DFT results

r2SCAN+rVV10 gives the reaction GeCl2(g) + H* → GeHCl2* (insertion in a surface bond) at a surface Ge atom on H-covered Ge(111) (A = 1.25 nm² per surface cell) a TS distance between the two Ge atoms that become bonded of 2.55 angstrom, a R(Ge-H) in the transition-state geometry, new bond of 1.71 angstrom, a TS bond length of the Ge–H bond that is cleaved of 2.01 angstrom and a lower bound on the magnitude of the imaginary frequency at the transition state of 258 cm⁻¹.